Computed values

When an O atom (bonded to 1 In and 2 Ga; 2.87 Å from the defect) at an O vacancy holding one H (charge +1; as H on metal; the missing O was bonded to 4 In; nearest metals In at 2.2 Å, In at 2.3 Å, In at 2.5 Å, In at 2.5 Å and Ga at 3.5 Å) in low-density amorphous structure of InGaZnO4 at 5.53 grams per cubic centimetre is calculated with LAK on r2SCAN geometries (remark: such values missed their lab check; a learned potential made the glass), the ¹⁷O quadrupole coupling constant (C_Q) is 5.85 MHz. We ran r2SCAN on an O atom (bonded to 1 In and 3 Zn at 1.98 to 2.11 Å) in amorphous ternary oxide containing indium and zinc in a mole ratio of 1 to 1 (quenched, defect-free, sample ID 3) (remark: such values missed their lab check; a learned potential made the glass; the sign means little, as η is near 1) and found that its ¹⁷O quadrupole coupling constant (C_Q) is 2.38 MHz and its asymmetry parameter η of the electric field gradient tensor is 1. We ran r2SCAN on an O atom (bonded to 2 In and 1 Ga; 3.56 Å from the defect) at an O vacancy holding one H (charge +1; as H on metal; the missing O was bonded to 2 In, 1 Ga and 1 Zn; nearest metals Ga at 1.8 Å, In at 2.1 Å, Zn at 2.5 Å, In at 2.5 Å and In at 3.6 Å) in amorphous In-Ga-Zn-O (In:Ga:Zn = 2:3:1) (remark: such values missed their lab check; a learned potential made the glass) and found that its ¹⁷O quadrupole coupling constant (C_Q) is 5.84 MHz and its asymmetry parameter η of the electric field gradient tensor is 0.31. We ran HSE06 on r2SCAN geometries on an O atom (bonded to 2 In, 1 Ga and 1 Zn at 2.01 to 2.15 Å) in amorphous In-Ga-Zn-O (In:Ga:Zn = 3:2:1) (quenched, defect-free, sample ID 1) (remark: such values missed their lab check; a learned potential made the glass) and found that its ¹⁷O quadrupole coupling constant (C_Q) is 1.98 MHz. When an O atom (bonded to 2 In, 1 Ga and 1 Zn at 1.87 to 2.31 Å) in amorphous In-Ga-Zn-O (In:Ga:Zn = 1:4:1) (quenched, defect-free, sample ID 2) is calculated with HSE06 on r2SCAN geometries (remark: such values missed their lab check; a learned potential made the glass; the sign means little, as η is near 1), the ¹⁷O quadrupole coupling constant (C_Q) is 2.41 MHz. We ran r2SCAN on an O atom (bonded to 4 In at 2.10 to 2.45 Å) in amorphous In-Ga-Zn-O (In:Ga:Zn = 10:1:1) (quenched, defect-free, sample ID 4) (remark: such values missed their lab check; a learned potential made the glass) and found that its ¹⁷O quadrupole coupling constant (C_Q) is 2.51 MHz and its asymmetry parameter η of the electric field gradient tensor is 0.47. We ran r2SCAN on an O atom (bonded to 1 In and 3 Zn at 1.94 to 2.17 Å) in amorphous ternary oxide containing indium and zinc in a mole ratio of 1 to 5 (quenched, defect-free, sample ID 2) (remark: such values missed their lab check; a learned potential made the glass) and found that its ¹⁷O quadrupole coupling constant (C_Q) is -1.14 MHz and its asymmetry parameter η of the electric field gradient tensor is 0.81. When an O atom (bonded to 3 In; to 4 In without the defect; 2.96 Å from the defect) at interstitial H (charge -1; as H on metal; nearest metals In at 1.8 Å, In at 2.0 Å, Ga at 2.4 Å, In at 2.9 Å and In at 3.5 Å) in amorphous In-Ga oxide (In:Ga = 3:1) is calculated with HSE06 on r2SCAN geometries (remark: such values missed their lab check; a learned potential made the glass; usually not the lowest form at this charge; includes a lasting rearrangement of the glass; the sign means little, as η is near 1), the ¹⁷O quadrupole coupling constant (C_Q) is 2.61 MHz.